4H-silicon carbide, F at an interstitial site next to the Si vacancy (F_i–V_Si), 4H, q = -3, Si site (4 × C at 1.88–1.89 Å)
functional: DFT (r2SCAN)
remark: such values missed their lab check
initial-state ΔBE(C 1s) vs. defect-free crystal (single atom at r = 3.1 Å from defect center): -1.10 eV
silicon 2p initial-state chemical shift in binding energy, referenced to the perfect lattice and averaged over the 2 atoms in the lower-valued of 2 distinct sets lying 3.1 Å from the centre of the defect: -1.48 eV
Si 2p BE shift vs. defect-free bulk in the initial-state approximation (single atom 3.1 Å from the defect centre, higher-valued of 2 environments at this distance): -1.43 eV
silicon 2p initial-state chemical shift in binding energy, referenced to the perfect lattice and averaged over the 2 atoms in the lower-valued of 2 distinct sets lying 3.2 Å from the centre of the defect: -1.60 eV
Si 2p BE shift vs. defect-free bulk in the initial-state approximation (single atom 3.2 Å from the defect centre, higher-valued of 2 environments at this distance): -1.50 eV
initial-state ΔBE(C 1s) vs. defect-free crystal (single atom at r = 3.2 Å from defect center): -0.88 eV

C (space group Fd-3m), Al on C's site next to Mg on C's site, charge -1
functional: DFT (r2SCAN)
remark: such values missed their lab check; one k-point can split like atoms by about 0.3 eV
initial-state EB(defective) − EB(pristine) for C 1s, averaged over 3 atoms 1.7 Å from the defect center: -2.58 eV
mean initial-state C 1s binding energy shift from the pristine crystal for 3 atoms at 2.6 Å from the defect centre, 3rd highest in value of 3 inequivalent sets there: -3.30 eV
initial-state C 1s core-level binding-energy shift relative to the perfect crystal, averaged over 2 atoms 2.6 Å from the defect center (2nd highest value among 3 site types at that distance): -0.94 eV
carbon 1s initial-state chemical shift in binding energy, referenced to the perfect host and averaged over the 3 atoms in the highest-valued of 3 distinct sets located 2.6 Å from the centre of the defect: 0.21 eV
carbon 1s initial-state chemical shift in binding energy, referenced to the perfect lattice and averaged over the 2 atoms in the lower-valued of 2 distinct sets lying 3.0 Å from the centre of the defect: -1.11 eV
initial-state ΔEB(C 1s) w.r.t. perfect crystal (avg. of 3 atoms at r = 3.0 Å from defect center, higher-valued of 2 site types at this r): 0.27 eV